formula & space group & case & method & remark & result \\
\hline
SOF + O channel of gas-phase SO$_2$F dissociation & - & - & ωB97M-V//ωB97X-D3(BJ) & not checked against measurements & bond dissociation energy at 0 K 3.59 eV \\
dipolar dissociation (DD) channel e⁻ + InH$_2$I → I⁻ + [InH$_2$]⁺ + e⁻ (gas phase) & - & - & CCSD(T)//ωB97X-D3(BJ) & not checked against measurements & thermochemical threshold energy at 0 K 6.77 eV \\
amorphous InGaZnO4 of low density (5.24 g/cm³) & - & Ga atom (bonded to 4 O; 3.72 Å from the defect) at an O vacancy (charge +2; the missing O was bonded to 2 In and 2 Zn; nearest metals In at 2.4 Å, Zn at 2.4 Å, Zn at 2.5 Å, In at 2.7 Å and Ga at 3.4 Å) & r2SCAN & not checked against measurements; a learned potential made the glass; without the cell's charged background, about 0.2 eV higher per unit of positive charge; with the core hole its sign may differ & initial-state Ga 1s binding-energy shift (relative to its element's mean in the defect-free film) 0.54 eV; initial-state Ga 1s binding-energy shift (relative to the same atom without the defect) 0.14 eV \\
freestanding HfO$_2$ membrane with (001) faces and 6 cation layers, derived from the polar oIII polymorph (Pca2_1) & - & polar axis c, 1×2 cell, with 2 × (OH⁻ added on the positive face and H⁺ added on the negative face), doped with 1 Al for Hf and 1 interstitial H per 52 Å² cell, dopants in the outermost cation layer at the polarization's positive face & PBEsol on r2SCAN+rVV10 geometries & not checked against measurements; sensitive to the arrangement of H & change on doping in the vacuum-level step (polarization's positive face minus polarization's negative face) -0.28 eV \\
gaseous AlMe(iPr) & - & name: isopropyl(methyl)aluminium & PBE0-D3(BJ)//ωB97X-D3(BJ) & not checked against measurements & vertical ionization energy 6.84 eV; vertical electron affinity 0.55 eV; adiabatic electron affinity 0.85 eV; anion vertical detachment energy 1.07 eV \\
gas-phase reaction La(iPrCp)3 + NH3 → La(iPrCp)2(NH2) + iPrCpH & - & - & transition-state theory on r2SCAN-D4//PBE0-D3(BJ) & not checked against measurements; the saddle lies below the separated products; the barrier from the reactants' complex may be much higher & log10 of the rate per molecule in s⁻¹ under 100 Pa of the co-reactant (200 °C) -5.9; log10 of the rate per molecule in s⁻¹ under 100 Pa of the co-reactant (300 °C) -4.5; log10 of the rate per molecule in s⁻¹ under 100 Pa of the co-reactant (400 °C) -3.4 \\
c-BAs & - & $\mathrm{Cu_{i}}$ defect, charge state +1, free-carrier scattering neglected, defect concentration 1 × 10²⁰ cm⁻³ & PBEsol (partly with r2SCAN force constants) + T-matrix and Boltzmann transport & the same calculation in r2SCAN missed its lab check on dopants that give free carriers & lattice thermal conductivity at 200 K 203 W/(m K); lattice thermal conductivity at 400 K 126 W/(m K); lattice thermal conductivity at 600 K 99.1 W/(m K) \\
diamond cubic Si & - & $\mathrm{B_{Si}}$–$\mathrm{N_{Si}}$ complex, lowest-energy configuration for each charge state & HSE06 & - & change in formation energy at a hydrostatic volume change of -1.5% (charge 0) -276 meV; change in formation energy at a hydrostatic volume change of +1.5% (charge 0) 262 meV; change in formation energy at -2% biaxial strain in the (001) plane in the most favourable orientation (charge 0) -491 meV; change in formation energy at +2% biaxial strain in the (001) plane in the most favourable orientation (charge 0) 415 meV; change in formation energy at -1% strain under uniaxial stress along [110] in the most favourable orientation (charge 0) -181 meV; change in formation energy at +1% strain under uniaxial stress along [110] in the most favourable orientation (charge 0) 25 meV \\
SiO on the mixed aluminum/rhodium-terminated RhAl (110) surface & - & - & RPBE//rev-vdW-DF2 & the same calculation in rev-vdW-DF2 missed its lab check & adsorption energy (negative if bound) -2.18 eV; formation energy (against H2O(g), SiH4(g) and H2(g)) -0.82 eV \\
bare (110)-oriented surface of rutile-structured TiO$_2$ & - & O atom (in ClMoO2; bonded to Mo, and to Ti of the surface) of the adsorbed product of the step MoO2Cl2 → MoO2Cl* + Cl*, surface coverage 0.87 nm⁻² & HSE06 ΔSCF on r2SCAN+rVV10 geometries & its lab check passed, but had no case like this; the product may have lower forms & core-level O 1s binding energy (from the vacuum level of the adsorbate-free surface, calibrated to one measured line) 536.37 eV; core-level O 1s binding-energy shift (relative to the substrate's own line) 0.23 eV \\
native oxide of molybdenum, modeled as amorphous MoO$_3$ with 4.1 OH per nm² & - & reaction O-H* + HfI4 → O-HfI3* + HI, 1.46 nm² supercell & rev-vdW-DF2//r2SCAN+rVV10 & not checked against measurements; one patch of a glass that a learned potential made & reaction energy (from the separated reactants to the adsorbed products) -1.08 eV \\
clean (111) surface of bixbyite In$_2$O$_3$ & - & reaction InCl3* + CO(g) → InCl3(CO)* at a top In atom (originally bonded to 5 O), 1.78 nm² surface cell & r2SCAN+rVV10 & not checked against measurements; a state may be metastable; the last uptake includes an O atom's return to its site & reaction energy of the ligand's uptake 0.34 eV \\
[MoO(OH)$_2$(H$_2$O)$_3$]⁺(aq) & - & six-coordinate octahedral, total spin 1/2 & B3LYP-D4/C-PCM with 12 explicit outer waters & - & mean bond length from Mo to oxo 1.683 Å; mean bond length from Mo to hydroxide 1.942 Å; mean bond length from Mo to water 2.212 Å; mean number of hydrogen bonds donated to the outer waters 7.3; mean number of hydrogen bonds accepted from the outer waters 3 \\
clean W(110) surface & - & reaction Hf(NMe2)4 → Hf(NMe2)3* + NMe2* (Hf(NMe2)4 = tetrakis(dimethylamido)hafnium) at a full inhibitor layer of diethyl sulfide (bound by Et2S → C2H5S* + C2H5*; 2.7 per nm²), less one molecule per cell,, 1.48 nm² surface unit cell, gas-phase pressure of 10 Pa & transition-state theory on rev-vdW-DF2//r2SCAN+rVV10 & not checked against measurements; from a constrained structure, not a true saddle; the inhibitors move aside, over an unknown barrier; the top may be a constrained point on the way into the layer; with estimated vibrations & log10 of the rate constant of the reaction from the adsorbed state in s⁻¹ (250 °C) 0.5 \\
an extra Na atom in amorphous Y2O3 & - & Fermi level at mid-gap & PBEsol on r2SCAN geometries & not checked against measurements; a learned potential made the glass & most stable charge state 1 e \\
interstitial H at the Σ3 (112)[1-10] symmetric tilt grain boundary in fluorite CoSi2 & - & number of solute atoms per unit GB area = 2.89 nm⁻² & r2SCAN + Landauer transport & this method missed its lab check on pure metals' clean boundaries; the solute changed the boundary's structure; may not be converged & specific resistance added to the clean boundary's -0.62 fΩ m²; specific resistance 1.09 fΩ m²; mean electron reflection probability 46.8 %; Landauer conductance per area 0.4315 ×10¹⁵ S/m² \\
transition state of the gas-phase abstraction Ir(EtCp)(chd) + CH3 → Ir(cyclo[CH2CHCHCHCHCH])(EtCp) + CH4 & - & doublet path; chd: 1,3-cyclohexadiene & ωB97X-D3(BJ) & - & C-H distance (breaking bond) 1.28 Å; C-H Mayer bond order (breaking bond) 0.55; C-H distance (forming bond) 1.42 Å; C-H Mayer bond order (forming bond) 0.49 \\
cubic C & Fd$\bar{3}$m & $\mathrm{Si_{i}}$ defect, dopant-favourable growth limit, μ_Si − μ_Si(elemental) = -0.7 eV & r2SCAN with HSE06 band edges & a lower state may be missing; not converged with the cell's size; not checked against measurements & formation energy with Fermi level at valence band top (charge 0) 16.84 eV; formation energy with Fermi level at valence band top (charge -2) 25.10 eV; formation energy with Fermi level in mid gap 16.84 eV \\
monoclinic HfO$_2$($\bar{1}$11) hydroxylated to 2.3 bridged and 2.3 terminal OH groups/nm² & - & Zr atom (in Cl3Zr; bonded to 3 Cl, and to 3 O of the surface) of reacted ZrCl4 (split into Cl3Zr (on Hf and O) and Cl (on Hf)), surface coverage 0.76 nm⁻² & r2SCAN on r2SCAN+rVV10 geometries & other products may be lower & Bader charge of Zr (ground state) 2.50 e; Bader charge of Zr (with the core hole, counting its charge) 2.47 e; adsorbate's gain of Bader electrons with the core hole (which overstates the charge transfer) 0.51 \\
amorphous Al$_2$O$_3$ MIM capacitor with W(110) electrodes & - & Al atom (bonded to 4 O at 1.76 to 1.79 Å; 5.3 Å into the amorphous Al2O3 from the electrode's outer plane) in a stack & r2SCAN ΔSCF & atoms' shifts narrowly missed their lab check; one small model of the interface; the stack has a lower, rebuilt form; the shift's zero is unsure by a few tenths of an eV; the frozen core made Al's shifts 12% off in test molecules & core-level Al 2p binding-energy shift (relative to the mean line 3 to 5.5 Å from the metal in the amorphous Al2O3) -0.03 eV \\
gaseous TeO(OH) & - & name: hydroxooxotellurium & ωB97X-D3(BJ) & - & shortest Te-O distance (center to ligand) 1.791 Å; longest Te-O distance (center to ligand) 1.939 Å; O-Te-O angle 102 degrees \\
N vacancy near the interface of a Si$_3$N$_4$ layer on the polar faces of Al$_{0.25}$Ga$_{0.75}$N & - & 1.2 Å into the amorphous Si3N4 from interface 1, the metal face, (0001), of Al0.25Ga0.75N against Si3N4, total charge +2, reaction: H in the N vacancy → the vacancy + H on a nearby anion & HSE06 + transition-state theory with a kT/h prefactor & one path at one site in one model; a higher saddle may be missing; more than one step, with one saddle converged; the products have a lower arrangement; not checked against measurements & log10 of the zero-point-corrected reverse rate per second (at 125 °C) -17.6; log10 of the zero-point-corrected reverse rate per second (at 400 °C) -4.9 \\
amorphous GaZnO_x (Ga/Zn = 1/2) & - & Ga atom (with a share of the trapped electrons; neighbours O at 1.90, 2.01 and 2.06 Å; nearest metal Zn at 2.57 Å; 1.47 Å from the defect) at an O vacancy (charge 0; the missing O was bonded to 1 Ga and 2 Zn; nearest metals Ga at 1.5 Å, Zn at 1.6 Å, Zn at 2.0 Å, Ga at 3.1 Å and Zn at 3.6 Å) & LAK ΔSCF on r2SCAN geometries & not checked against measurements; a learned potential made the glass & core-level Ga 2p binding-energy shift (relative to its element's mean in the defect-free film) -0.01 eV \\
the gas-phase dissociative electron attachment e⁻ + GeH2Me2 → GeH2Me⁻ + CH3 & - & - & PBE0-D3(BJ)//ωB97X-D3(BJ) & not checked against measurements & thermochemical threshold energy at 0 K 1.95 eV \\
amorphous In-Zn oxide (In:Zn = 2:1) & - & O atom (bonded to 4 In and 1 Zn at 1.94 to 2.56 Å), defect-free, quenched sample 1 & LAK on r2SCAN geometries & such values missed their lab check; a learned potential made the glass & quadrupole coupling C_Q of ¹⁷O 1.83 MHz \\
reaction Cu(acac)2* → Cu(CH3C(O)CHC(CH2)O)(acac)* + H* on Al-terminated θ-CuAl2(001) precovered with 2.7 C2H5 per nm² & - & 1.83 nm² cell, acac: acetylacetonate & harmonic transition-state theory on RPBE//rev-vdW-DF2 & the surface itself rearranges; a bond is so stretched that an adsorbate may be little more than its pieces; it may split as it lands; may be too fast, as any rise to the separated fragments isn't counted & log10 of the forward rate constant in s⁻¹ (200 °C) 6.3; log10 of the forward rate constant in s⁻¹ (300 °C) 7.4; log10 of the forward rate constant in s⁻¹ (400 °C) 8.2 \\
Si-terminated tetragonal WSi$_2$(112) with B substituted for one first-layer Si atom & - & relaxed B position: off-site & RPBE on rescaled rev-vdW-DF2 geometries & the same calculation in rev-vdW-DF2 missed its lab check on pure metals & substitution energy (B taken from gaseous BH3 minus 3/2 H2, Si returned to solid Si) -0.20 eV; segregation energy (from the like site 4.4 Å deep, negative if this site is favored) -1.04 eV \\
a regular O atom near the interface of amorphous SiO2 on amorphous InGaZnO4 (model 2) & - & 0.5 Å into the amorphous InGaZnO4 from interface 1, total charge +1, reaction: O-H → H on another O, sought towards the channel's middle & r2SCAN & one path at one site in one model; may include a change elsewhere in the stack; not checked against measurements & forward barrier 0.38 eV; reverse barrier 0.38 eV; reaction energy (final less initial state) 0.00 eV \\
hexagonal Ru & P6$_3$/mmc & interstitial N-N pair, pair at 2.59 Å in a cell of 96 lattice sites, bridged by 2 host atoms, 6 Ru in the first shell of each N & r2SCAN & - & change in the relaxation volume on pairing -0.4 Å³; largest displacement of a host atom 0.26 Å; Bader charge of N -1.08 e; shortest N-Ru distance 2.01 Å \\
the gas-phase dissociative electron attachment e⁻ + GeH2(vinyl) → GeH(vinyl)⁻ + H & - & - & ωB97M-V//ωB97X-D3(BJ) & not checked against measurements & thermochemical threshold energy at 0 K 1.32 eV \\
amorphous SiO$_2$ film surface carrying 4.1 fluorine atoms per nm² & - & ligand transfer F* + Hhfac → hfac* + HF, which hands hfac to a top Si atom (originally bonded to 3 O and 1 F), 1.45 nm² surface cell & transition-state theory on ωB97M-V//r2SCAN+rVV10 & r2SCAN+rVV10 missed its lab check on barriers; a lower path may exist; one patch of a glass that a learned potential made & log10 of the rate of crossing the barrier in s⁻¹ (from the gas at 1 Torr, per free site, 150 °C) -12.3; log10 of the rate of crossing the barrier in s⁻¹ (from the gas at 1 Torr, per free site, 250 °C) -10.1; log10 of the rate of crossing the barrier in s⁻¹ (from the gas at 1 Torr, per free site, 350 °C) -8.6; log10 of the rate constant of crossing the barrier in s⁻¹ (from the adsorbed state, 150 °C) -6.8; log10 of the rate constant of crossing the barrier in s⁻¹ (from the adsorbed state, 250 °C) -3.3; log10 of the rate constant of crossing the barrier in s⁻¹ (from the adsorbed state, 350 °C) -0.8 \\
cubic intermetallic Al$_3$Sc & Pm$\bar{3}$m & free-standing [111] nanowire (d = 0.61 nm), 12 atoms per unit cell, composition Al$_9$Sc$_3$ & RPBE on rescaled r2SCAN geometries & functionals differ widely on its moments & density of states at the Fermi level 0.963 states/(eV atom) \\